DFT results

arsenopyrite-type IrN2, Be-on-N substitution (Be_N) (site 1 of 2), 1 in 24 by r2SCAN+D3(BJ)-ATM+SOC → theoretical largest eigenvalue gap in the neighborhood of the Fermi level 0.201 eV, theoretical HOMO-LUMO gap 0.000 eV
Bi2CuO4 [P4/ncc] by HSE06 (remark: not the ground state) → formation enthalpy -1.0 eV per atom